First-principles data

Q: What does r2SCAN with HSE06 band edges give for an aluminum-on-germanium substitution in BaGeOF4 [Pbcm] (remark: further charges may be stable)?
A: The transition level ε(−/0) measured from the VBM is 2.12 eV and the transition level ε(−/0) measured down from the CBM is 4.15 eV.

Task: estimate the r²SCAN result for the (0001) surface of Mn-Sn compound MnSn [P6/mmm] (terminated by 2 Sn, with Mn3Sn beneath).
Answer: E_vac − E_F 4.7 eV

Q: What does HSE06 give for a randomly substituted solid solution of CdZnSe (11.4% Cd) [F-43m]?
A: The calculated E_g is 2.3 eV.

Q: What does r²SCAN give for a self-trapped electron in BaP8 [P-1] (remark: no self-trapped carrier was found)?
A: The energy gain upon self-trapping is 0.00 eV.

Task: estimate the r2SCAN with HSE06 band edges result for Mg vacancy in Mg3HgO4 [Cmmm] (site 4f at 0.25 0.25 0.5, in equilibrium with the phases into which the crystal would decompose) (remark: further charges may be stable).
Answer: defect formation energy at mid-gap 0.25 eV

Task: estimate the r²SCAN result for C15 HfFe2(1 0 0) (terminated by half a plane of Hf, with 2 Fe beneath).
Answer: half the trace of the surface stress tensor (tensile positive) 1.5 N/m

Q: What does DD-RSH-CAM give for a fluorine-on-selenium substitution in CaYCuTeSe2 [Cmcm]?
A: The transition level ε(0/+) measured from the VBM is 1.70 eV and the transition level ε(0/+) measured down from the CBM is 0.04 eV.

Q: What does r2SCAN+rVV10 give for the (105) surface of Ag3InAl2Se6 [I-4] (ending in AlSe over Se, from the bulk band edges)?
A: The electron affinity (EA) is 4.7 eV.

Task: estimate the r2SCAN+rVV10 with HSE06 band edges result for a bromine-on-selenium substitution in BiAl2Se4 (bismuth aluminum selenide) [P4/nnc] (defect formation energy minimized over growth conditions).
Answer: E_form at the VBM (q = +1) -0.88 eV, E_form at the VBM (q = 0) 1.29 eV and E_form at the VBM (q = -1) 3.59 eV

Q: What does r2SCAN+rVV10 give for MgGeBr4 [C2/m]?
A: The monolayer thickness excluding van der Waals radii is 3.14 Å, the monolayer strain on release from the crystal is 0.0 %, the d_interlayer (bulk) is 6.27 Å and the minimum interatomic separation between neighbouring layers is 3.83 Å.

Q: What does r²SCAN give for the (0 0 1) surface of NbFeAs (niobium iron arsenide) [Pnma] (Fe-terminated, with As beneath)?
A: The E_vac − E_F is 4.1 eV.

Task: estimate the r2SCAN+rVV10 with HSE06 band edges result for a vacancy on the barium sublattice in BaMg2Sb2 (barium magnesium antimonide) [P-3m1] (defect formation energy minimized over growth conditions).
Answer: E_form at the VBM (q = +2) 2.71 eV, E_form at the VBM (q = 0) 2.20 eV, E_form at the VBM (q = -1) 2.23 eV and E_form at the VBM (q = -2) 2.35 eV

Task: estimate the r2SCAN with HSE06 band edges result for interstitial Mo in Nb2MoO8 [P1] (in the growth that favours it most) (remark: further charges may be stable).
Answer: E_form at the VBM (q = +6) -9.95 eV, E_form at the VBM (q = +5) -8.26 eV, E_form at the VBM (q = +4) -5.99 eV and E_form at the VBM (q = +3) -3.16 eV

Task: estimate the r²SCAN result for the (1 0 0) surface of SnTa2O6 (tin tantalum oxide) [C2/c] (terminated by half a plane of Sn, with O beneath).
Answer: out-of-plane displacement of outer tin atoms (positive away from the slab centre) -0.46 Å

Q: What does r2SCAN with HSE06 band edges give for a native copper interstitial in ilmenite-type CuVO3 [R-3] (defect formation energy minimized over growth conditions)?
A: The defect formation energy at mid-gap is 2.10 eV.

Q: What does r2SCAN with HSE06 band edges give for a vacancy on the strontium sublattice in Sr3GeO5 [P4/ncc] (8f site at (0.06, 0.94, 0.25))?
A: The emission FWHM at 300 K for electron capture in charge state -1 is 0.51 eV.

Q: What does r2SCAN with HSE06 band edges give for Li on Be's site in Be2Si2As3P [C2] (in the growth that favours it most)?
A: The defect formation energy at mid-gap is 0.80 eV.

Task: estimate the r2SCAN with HSE06 band edges result for a vacancy on the oxygen sublattice in Na4PbO4 (sodium orthoplumbate) [P-1] (2i site at (0.01, 0.69, 0.62), under the growth conditions most favorable for the defect) (remark: further charges may be stable).
Answer: E_form at the VBM (q = +2) -2.33 eV, E_form at the VBM (q = +1) -1.17 eV and E_form at the VBM (q = 0) 0.36 eV

Task: estimate the r2SCAN+rVV10 with HSE06 band edges result for a magnesium-on-aluminum substitution in AgAlSiSe4 [I-4] (defect formation energy minimized over growth conditions).
Answer: E_form at the VBM (q = 0) 1.26 eV and E_form at the VBM (q = -1) 1.43 eV

Task: estimate the r2SCAN with HSE06 band edges result for a nitrogen-on-oxygen substitution in calcium metasilicate-walstromite (Wyckoff site 2i, x = 0.45, y = 0.69, z = 0.86).
Answer: unpaired electron number in the q = +2 state 1, unpaired electron number in the q = +1 state 0.00, unpaired electron number in the q = 0 state 1 and unpaired electron number in the q = -1 state 0.00

Task: estimate the r²SCAN result for V5S8 (pentavanadium octasulfide) [C2/m].
Answer: energy above the convex hull 0.0 meV atom⁻¹, cohesion energy 4.81 eV/atom and crystal density 3.76 g/cm³
In experiments on it, the density is 3.9 g/cm³ (single crystal, F2/m setting, measured density).

Q: What does r²SCAN give for stannite copper cadmium germanium sulfide(1 1 0) (terminated by half a plane of Cu, with S beneath)?
A: The half the trace of the surface stress tensor (tensile positive) is 0.0 N/m.

Q: What does HSE06 give for Pa2SCl8 [C2/m]?
A: The calculated E_g (monolayer) is 2.72 eV.

Q: What does r2SCAN+rVV10 give for the (001) surface of MgHg2Cd2Se5 [I-4m2] (ending in half a plane of Hg over Se and Hg, from the bulk band edges)?
A: The ionization potential (IP) is 5.5 eV.

Task: estimate the r²SCAN result for the (0001) surface of Ba2Cu2IrO6 (barium copper iridium oxide) [R-3m] (Ba-terminated, with CuO3 beneath).
Answer: half the trace of the surface stress tensor (tensile positive) 1.3 N/m

Q: What does r2SCAN+rVV10 give for the (1 1 0) surface of MgHg2Te3 (magnesium mercury telluride) [Cmc2_1] (Hg2Te2-terminated, with MgHgTe2 beneath and, on the other side, MgHgTe2-terminated, with MgHgTe2 beneath)?
A: The γ_avg is 0.27 J/m^2 and the directionally averaged mean tensile surface stress f is 0.3 N/m.

Q: What does HSE06 give for spinel Dy2CdS4(1 1 0) (terminated by half a plane of Dy, with S beneath, from the bulk band edges) (remark: 4f levels left out)?
A: The ionization potential (IP) is 5.9 eV.

Q: What does r2SCAN with HSE06 band edges give for an aluminum-on-zirconium substitution in Ca2ZrO4 (calcium zirconium oxide) [Pbam]?
A: The zero-phonon line for electron capture in charge state 0 is 4.16 eV, the E_rel (e⁻ capture at q = 0) is 1.46 eV, the mean phonon energy ħω for electron capture at q = 0 is 57 meV, the Huang–Rhys factor (lower bound) for electron capture in the 0 charge state is 25.5, the configuration-coordinate crossing-point barrier for electron capture by the 0 charge state is 1.25 eV and the luminescence band maximum for radiative capture of an electron by the defect with charge 0 is 2.70 eV.

Task: estimate the HSE06 result for a randomly substituted solid solution of (Ga0.75Sb0.25)2O3 [C2/m] (remark: The cell didn't keep the structure that is given, since its atoms moved up to 1.4 Å from their sites, so its values are those of a distorted form).
Answer: calculated E_g 2.9 eV

Task: estimate the HSE06 result for the (1 1 0) surface of Bi3TaO7 (bismuth tantalum oxide) [C222_1] (terminated by half a plane of O, with Bi, Bi, half a plane of O and O beneath, from the bulk band edges).
Answer: ionization potential (IP) 5.6 eV

Q: What does r2SCAN+rVV10 with HSE06 band edges give for a chromium-on-zinc substitution in AgCuZnSiTe4 [I-4] (defect formation energy minimized over growth conditions) (remark: further charges may be stable)?
A: The defect formation energy at mid-gap is 1.14 eV.

Q: What does r²SCAN give for the (0001) surface of Zr5Sn3Se (zirconium tin selenide) [P6_3/mcm] (Zr3Sn3-terminated, with Zr2Se beneath)?
A: The E_vac − E_F is 3.9 eV.